Computed values

- gallium arsenide (001) contacted by LaGa2: r²SCAN with HSE06 band edges (remark: this method failed its lab check) barrier height ΦBn 0.36 eV, barrier height ΦBp 0.87 eV
- orthorhombic zirconia(100) covered by tetragonal Ti5Se4(100): r²SCAN+rVV10 with HSE06 band edges (remark: this method failed a lab check: a barrier's change between two metals on one substrate) barrier height ΦBn 0.97 eV, barrier height ΦBp 4.53 eV